transition-state theory on r²SCAN+rVV10 run on clean TiN(100) surface, reaction InCp → C5H4In* + H* (by C-H scission, on the surface's metal atoms; InCp = (cyclopentadienyl)indium), 1.16 nm² supercell, gas pressure 10 Pa (remark: this method missed its lab check on sticking probabilities; assumes that the H is carried off; its electronic state is in doubt; with estimated vibrations) finished: log10 of the net rate per site in s⁻¹, ignoring competing reactions (150 °C) = -8.4, log10 of the net rate per site in s⁻¹, ignoring competing reactions (250 °C) = -6.8, log10 of the net rate per site in s⁻¹, ignoring competing reactions (350 °C) = -5.6, log10 of the net rate per site in s⁻¹, ignoring competing reactions (450 °C) = -4.7
transition-state theory on r²SCAN+rVV10 run on amorphous SiO2 with 4.1 OH per nm², reaction O-H* + MoO2Cl2 → O-MoO2Cl* + HCl at a full inhibitor layer of butyl(dimethylamino)dimethylsilane (bound by SiMe2(nBu)(NMe2) + H* → SiC6H15* + C2H7N; 2.1 per nm²), less one molecule per cell,, 1.45 nm² cell, gas at 10 Pa (remark: not checked against measurements; one patch of a glass that a learned potential made; the slab has a lower form; with estimated vibrations) finished: Arrhenius activation energy of the reaction from the adsorbed state (400 °C) = 0.60 eV, log10 of the prefactor of the reaction from the adsorbed state in s⁻¹ (400 °C) = 11.8, log10 of the rate constant of the reaction from the adsorbed state in s⁻¹ (400 °C) = 7.3, log10 of the reverse rate constant in s⁻¹ (400 °C) = 9.4, Arrhenius activation energy of desorption of the gaseous product (400 °C) = 0.41 eV, log10 of the prefactor of desorption of the gaseous product in s⁻¹ (400 °C) = 15.6
r²SCAN on r²SCAN+rVV10 geometries run on hydroxylated monoclinic ZrO2(-111), with 4.5 bridging OH per nm², Cl atom (bonded to Zr of the surface; accepting 2 H bonds from O) of reacted SiMe3Cl (split into C3H9Si (on O) and Cl (on Zr)), coverage 0.75 per nm² (remark: other products may be lower) finished: Bader charge of Cl (ground state) = -0.75 e, Bader charge of Cl (with the core hole, counting its charge) = 0.02 e, adsorbate's gain of Bader electrons with the core hole (which overstates the charge transfer) = 0.19
rev-vdW-DF2 run on the reaction Ti(CH3)Br3* + H* → TiBr3* + CH4* on Al-terminated Al3Ti(110) (remark: this method puts whole depositions too far uphill; the program warned about an electronic state) finished: reaction energy (each species adsorbed separately) = -0.22 eV
transition-state theory on r²SCAN+rVV10 run on amorphous Na2Si2O5, reaction Na-O + H2O → Na-OH + H-O of one molecule with one Na-O bond, at one 2.48 Å bond picked for a low transition state, with the attacked Na bonded to 4 O, and the leaving O to 1 Si and 3 Na at angles of 96°, 120° and 121° to the bond (remark: not checked against measurements; a learned potential made the glass; other bonds change too; may be several orders of magnitude too high; the search is unsure in glasses with a metal; leaves out any barrier to the bond's final parting; includes a lasting rearrangement of the glass; no tunnelling or back reaction) finished: log10 of the rate per bond in s⁻¹ (in equilibrium with the gas at 1 bar, 25 °C) = 4.0
DFT-r2SCAN run on amorphous indium gallium zinc oxide with an atomic ratio of In:Ga:Zn = 1:1:4, Zn atom (bonded to 5 O; 3.82 Å from the defect) at an O vacancy (charge 0; the missing O was bonded to 2 Ga and 1 Zn; nearest metals Ga at 1.4 Å, Ga at 1.6 Å, Zn at 1.7 Å, Ga at 3.1 Å and Ga at 3.5 Å) (remark: such values missed their lab check; a learned potential made the glass) finished: quadrupole coupling C_Q of ⁶⁷Zn = 29.1 MHz, field-gradient asymmetry η = 0.88
RPBE//r²SCAN+rVV10 run on clean a-InGaZnO4 slab, reaction GaMe3 → GaMe2* + Me* (dissociative adsorption), 1.16 nm² supercell (remark: not checked against measurements; one patch of a glass that a learned potential made) finished: adsorption energy before reaction (negative if bound) = -0.36 eV, reaction energy (from the separated reactants to the product) = -0.65 eV, reaction energy (from the separated reactants to the product, at the best site found) = -1.40 eV
B2GP-PLYP-D3(BJ)//ωB97X-D3(BJ) run on gas-phase dissociative ionization e⁻ + ZnCl2(OMe2) → ZnCl2⁺ + Me2O + 2 e⁻ (remark: not checked against measurements) finished: thermochemical threshold energy at 0 K = 12.47 eV
harmonic transition-state theory on optB88-vdW//rev-vdW-DF2 run on Co(C2H5)Cl(a) → Co(C2H4)Cl(a) + H(a) on CoAl(110)-Al/Co (remark: the same calculation in rev-vdW-DF2 missed its lab check on barriers; the program warned about an electronic state; the barrier may be too low, as DFT didn't follow the whole path) finished: log10 of the forward rate constant in s⁻¹ (200 °C) = 6.2, log10 of the forward rate constant in s⁻¹ (300 °C) = 7.1, log10 of the forward rate constant in s⁻¹ (400 °C) = 7.7, log10 of the backward rate constant in s⁻¹ (300 °C, per site at unit coverages) = 4.1
rev-vdW-DF2//r²SCAN+rVV10 run on β-Si3N4(0001) surface with 6.0 NH2/nm² and 6.0 NH/nm², reaction N-HfCl(NH2)2* + NH3 → N-Hf(NH2)3* + HCl (co-reactant's ligand exchange; following N-H* + HfCl4 → N-HfCl3* + HCl and then N-HfCl3* + NH3 → N-HfCl2(NH2)* + HCl and then N-HfCl2(NH2)* + NH3 → N-HfCl(NH2)2* + HCl; the grafted Hf is bonded to one N and three NH2 of the surface), 1.50 nm² surface cell (remark: r2SCAN+rVV10 missed its lab check on barriers) finished: activation barrier (from the adsorbed state) = 0.85 eV, transition-state energy (relative to the separated reactants) = 0.40 eV, reverse barrier (from an intermediate) = 0.86 eV, overall barrier (largest rise from any state to a later one, desorption included) = 1.99 eV
DFT-r2SCAN run on Al3Sc (L12, Cu3Au structure type), Σ5 (210)[001] symmetric tilt GB, Sc on Al site, antisite areal density 1/1.12 nm⁻² (remark: not checked against measurements) finished: Rice-Wang change in the work of separation per antisite atom (negative if embrittling) (antisite atom at its most stable site on either fracture surface) = -0.27 eV, change in the work of separation per area (antisite atom at its most stable site on either fracture surface) = -0.04 J/m², free-surface segregation energy from a substitutional site in bulk Al3Sc (negative if bound) (antisite atom at its most stable site on either fracture surface) = -0.86 eV
HSE06 ΔSCF on r²SCAN geometries run on amorphous indium gallium zinc oxide with an atomic ratio of In:Ga:Zn = 3:1:1, O atom (neighbours Ga at 1.80 Å (which has 4 O), In at 2.06 Å (4 O), Zn at 2.06 Å (5 O); 3.22 Å from the defect) at an O vacancy (charge 0; the missing O was bonded to 3 In and 1 Ga; nearest metals Ga at 1.6 Å, In at 1.8 Å, In at 2.4 Å, In at 2.7 Å and In at 3.4 Å) (remark: not checked against measurements; a learned potential made the glass) finished: core-level O 1s binding-energy shift (relative to its element's mean in the defect-free film) = -0.14 eV
RPBE//rev-vdW-DF2 run on HfSi [Pnma], (101) surface, outer planes as cut: Hf/HfSi/Si/Si at depths of 0.0/1.1/1.5/2.3 Å, axes: 6.9 × 3.8 × 5.2 Å (remark: not checked against measurements) finished: work function = 3.06 eV
DFT-PBEsol run on Hf2Ga3 [No. 43], structure optimized with r2SCAN, axes chosen so that b > a > c finished: ballistic conductance per area (across the (111) plane) = 0.453 ×10¹⁵ S/m²
RPBE//rev-vdW-DF2 run on reaction Ru(CH3C(O)CHC(CH2)O)(acac)(CO)2* → Ru(acac)(CO)2* + CH3C(O)CHC(CH2)O* on Ru(10-15), acac: acetylacetonate (remark: this method puts whole depositions too far uphill) finished: reaction energy (each species adsorbed separately) = -1.52 eV
ωB97M-V//PBE0-D3(BJ) run on the gas-phase reaction RuCpEt(CO)2 + HF → RuCpF(CO)2 + C2H6 (remark: not checked against measurements) finished: reaction enthalpy at 298 K = -16.4 kJ/mol, Gibbs energy of reaction at 298 K and 1 bar = -20 kJ/mol, Gibbs energy of reaction at 500 K and 1 bar = -23 kJ/mol, Gibbs energy of reaction at 700 K and 1 bar = -26 kJ/mol